{"formula": "amorphous indium gallium zinc oxide with an atomic ratio of In:Ga:Zn = 2:3:1", "case": "O atom (bonded to 1 In, 1 Ga and 1 Zn; 3.05 Å from the defect) at an O vacancy holding one H (charge -1; as H on metal; the missing O was bonded to 1 In, 2 Ga and 1 Zn; nearest metals In at 1.6 Å, Ga at 2.0 Å, Ga at 2.1 Å, Zn at 2.7 Å and Ga at 3.5 Å)", "xc": "r2SCAN", "remark": "not checked against measurements; a learned potential made the glass; it may ionize in a larger cell; metals trap two of the electrons, and in HSE06 such forms are almost never as stable as charge +1; without the cell's charged background, about 0.2 eV higher per unit of positive charge; with the core hole its sign may differ", "initial-state O 1s core-level binding energy shift relative to the O average in the defect-free film [eV]": -0.47, "O 1s binding energy shift in the initial-state approximation, relative to the same atom without the defect [eV]": 0.08}
{"formula": "amorphous In-Zn-O with In:Zn = 1:5", "case": "O atom (bonded to 1 In and 3 Zn; 3.09 Å from the defect) at interstitial H (charge -1; as a hydroxyl; nearest metals Zn at 2.5 Å, Zn at 2.5 Å, Zn at 2.5 Å, Zn at 2.6 Å and Zn at 3.1 Å)", "xc": "r2SCAN", "remark": "not checked against measurements; a learned potential made the glass; it may ionize in a larger cell; metals trap two of the electrons, and in HSE06 such forms are almost never as stable as charge +1; without the cell's charged background, about 0.2 eV higher per unit of positive charge; with the core hole its sign may differ", "initial-state O 1s core-level binding energy shift relative to the O average in the defect-free film [eV]": 0.03, "O 1s binding energy shift in the initial-state approximation, relative to the same atom without the defect [eV]": -0.10}
{"formula": "amorphous Ga-Zn-O with Ga:Zn = 2:1", "case": "O atom (bonded to 3 Ga; to 3 Ga and 1 Zn without the defect; 3.39 Å from the defect) at interstitial H (charge +1; as a hydroxyl; nearest metals Ga at 2.4 Å, Ga at 2.4 Å, Ga at 2.6 Å, Ga at 2.9 Å and Ga at 2.9 Å)", "xc": "r2SCAN", "remark": "not checked against measurements; a learned potential made the glass; includes a lasting rearrangement of the glass; without the cell's charged background, about 0.2 eV higher per unit of positive charge; with the core hole its sign may differ", "initial-state O 1s core-level binding energy shift relative to the O average in the defect-free film [eV]": -0.08, "O 1s binding energy shift in the initial-state approximation, relative to the same atom without the defect [eV]": -0.20}
{"formula": "amorphous indium gallium zinc oxide with an atomic ratio of In:Ga:Zn = 5:1:6", "case": "O atom (bonded to 1 In and 3 Zn; 2.73 Å from the defect) at an O vacancy holding two H (charge 0; as two H on metals; the missing O was bonded to 4 Zn; nearest metals Zn at 1.9 Å, Zn at 1.9 Å, Zn at 1.9 Å, Zn at 2.2 Å and Ga at 3.5 Å)", "xc": "r2SCAN", "remark": "not checked against measurements; a learned potential made the glass; with the core hole its sign may differ", "initial-state O 1s core-level binding energy shift relative to the O average in the defect-free film [eV]": 0.11, "O 1s binding energy shift in the initial-state approximation, relative to the same atom without the defect [eV]": -0.31}